compound & system & theory & remark & isotropic ³¹P hyperfine coupling constant [MHz] & axial hyperfine parameter b of phosphorus-31 (with A∥ = a + 2b) [MHz] \\
\hline
zincblende GaP & Pd-for-Ga substitution, charge 0, spin 3/2, about Td symmetry, nucleus: P with 1 Pd at 2.36 Å and 3 Ga at 2.36 Å, 2.36 Å from the atom with the most spin, mean of 4 alike & r2SCAN on HSE06 geometries & the ground state is unsure; the isotropic part lacks core polarization & 94.6 & 28.3 \\